Calculated properties

| Crystal | Space group | Theory | Bulk modulus [GPa] |
|---|---|---|---|
| tetragonal Cu1 Ga1 S4 Zn2 | I$\bar{4}$, #82 | r²SCAN | 82 |
| BiMnO3 | C2/c | r²SCAN+U | 119 |
| monoclinic N21 Sc8 Ti10 | Cm, #8 | r²SCAN | 201 |
| trigonal Cu1 O2 Pb1 | P$\bar{3}$m1, #164 | r²SCAN+U+rVV10 | 32 |
| hexagonal Al1 C1 Fe2 | P6$_{3}$/mmc, #194 | r²SCAN | 186 |
| rhombohedral La2 S1 Sn1 | R$\bar{3}$m, #166 | r²SCAN+rVV10 | 60 |
| orthorhombic Fe2 O6 Sr1 Te1 | Cmc2$_{1}$, #36 | r²SCAN | 93 |
| orthorhombic AlPS$_{4}$ (aluminium thiophosphate) | I222, #23 | r²SCAN+rVV10 | 17 |